DFT results

Sr2Au3Ag4 (Fmmm, orthorhombic), uniaxial ε_[001] = +1.5%, ε⊥ = 0 by HSE06 => electronic density of states near the Fermi level (within about 0.2 eV) 0.303 states/eV per atom, elastic strain energy 1.489 meV/atom, axial stress under uniaxial loading (tensile positive) 1.329 GPa
WTi2Mo2C5 (R3m, rhombohedral) by MS0 => electronic density of states near the Fermi level (within about 0.2 eV) 0.454 states/eV per atom
Ir8Ni (I4/mmm, tetragonal), -1% (110) biaxial strain by PBEsol => electronic density of states near the Fermi level (within about 0.2 eV) 1.072 states/eV per atom, elastic strain energy 5.495 meV/atom, mean in-plane stress σ∥ (positive = tensile) -6.504 GPa
SrNiSn2Ge (I4mm) by PBEsol+SOC => electronic density of states near the Fermi level (within about 0.2 eV) 0.304 states/eV per atom
hexagonal C40 titanium disilicide by MS-B86bl => electronic density of states near the Fermi level (within about 0.2 eV) 0.380 states/eV per atom
GaB2NSb2 (P3m1, trigonal) by LDA => electronic density of states near the Fermi level (within about 0.2 eV) 0.079 states/eV per atom
Ta2Se (P4/nmm, tetragonal), -3% (001) biaxial strain, out-of-plane dimension fixed by rVV10 => electronic density of states near the Fermi level (within about 0.2 eV) 0.751 states/eV per atom, elastic strain energy 38.15 meV/atom, mean in-plane stress σ∥ (positive = tensile) -11.00 GPa
Ca2Sn4BiSb3 (Pm), at 2 GPa by r2SCAN (remark: doubtful) => electronic density of states near the Fermi level (within about 0.2 eV) 0.339 states/eV per atom